DFT results

Within rev-vdW-DF2, CH3OH adsorbed on Ir(211) precovered with 1.6 (Cp) per nm² (1.82 nm² cell) (remark: this method missed its lab check on clean surfaces; the clean surface's cell may differ in width) is found to have a change in adsorption energy relative to the clean surface (positive = weaker binding) of 0.12 eV.

WF6* on CH3-precovered Si-terminated t-WSi2(112) (4.8 CH3 per nm²) (slab area 1.24 × 10⁻¹⁴ cm² per cell) was studied in RPBE//rev-vdW-DF2 (remark: the same calculation in rev-vdW-DF2 missed its lab check on clean surfaces; it binds differently on the clean surface), where its change in adsorption energy relative to the clean surface (positive = weaker binding) equals 0.25 eV.

CH3 adsorbed on Mo(321) precovered with 1.2 PhEt per nm² (1.67 nm² cell, PhEt: ethylbenzene) was studied in rev-vdW-DF2 (remark: this method missed its lab check on clean surfaces; the clean surface's cell may differ in width), where its change in adsorption energy relative to the clean surface (positive = weaker binding) equals 0.02 eV.

Within optB88-vdW//rev-vdW-DF2, Ru(PhEt)(chd) adsorbed on Ru(10-15) precovered with 5.9 CO per nm² (1.69 nm² cell, PhEt: ethylbenzene, chd: 1,3-cyclohexadiene) (remark: the same calculation in rev-vdW-DF2 missed its lab check on clean surfaces; a bond is so stretched that an adsorbate may be little more than its pieces; an adsorbate's ring lies on the surface, and has nearly left its metal; an adsorbed state may be short-lived) is found to have a change in adsorption energy relative to the clean surface (positive = weaker binding) of 1.12 eV.

N2 adsorbed on the Rh(111) surface with 1.9 preadsorbed acetylacetonate ligands per nm² (1.57 nm² cell, acac: acetylacetonate) was studied in optB88-vdW//rev-vdW-DF2 (remark: the same calculation in rev-vdW-DF2 missed its lab check on clean surfaces; the clean surface's cell may differ in width), where its change in adsorption energy relative to the clean surface (positive = weaker binding) equals -0.08 eV.

Within optB88-vdW//rev-vdW-DF2, SiH2Cl2 adsorbed on Si-terminated MnP-type RhSi(011) (axes b < a < c) precovered with 4.4 PF3 per nm² (1.58 nm² cell) (remark: the same calculation in rev-vdW-DF2 missed its lab check on clean surfaces; an adsorbed state may be short-lived) is found to have a change in adsorption energy relative to the clean surface (positive = weaker binding) of 0.08 eV.

Within RPBE//rev-vdW-DF2, atomic Cl adsorbed on Co/Si-terminated CoSi(100) precovered with 1.3 iPr-amd per nm² (1.56 nm² cell, iPr-amd: N,N'-diisopropylacetamidinate) (remark: the same calculation in rev-vdW-DF2 missed its lab check on clean surfaces; the clean surface's cell may differ in width) is found to have a change in adsorption energy relative to the clean surface (positive = weaker binding) of 0.07 eV.

Within RPBE//rev-vdW-DF2, SiH2I2 on Ni-terminated δ-Ni2Si(100) (b < a < c setting) with 5.7 Cl nm⁻² preadsorbed (slab area 1.05 × 10⁻¹⁴ cm² per cell) (remark: the same calculation in rev-vdW-DF2 missed its lab check on clean surfaces; an adsorbed state may be short-lived; it may split as it lands; an adsorbate has partly split) is found to have a change in adsorption energy relative to the clean surface (positive = weaker binding) of 1.35 eV.

Within r2SCAN+rVV10//rev-vdW-DF2, Si3H8 on the Si-terminated (111) facet of TiSi2 (C54 structure) after preadsorption of 4.4 CH3CH(CH3)O per nm² (slab area 1.36 × 10⁻¹⁴ cm² per cell) (remark: the same calculation in rev-vdW-DF2 missed its lab check on clean surfaces; the surface itself rearranges; the layer rearranges into a lower form than its reference; an adsorbed state may be short-lived; it may split as it lands; the search may have missed a lower arrangement of the layer; it binds differently on the clean surface) is found to have a change in adsorption energy relative to the clean surface (positive = weaker binding) of 0.51 eV.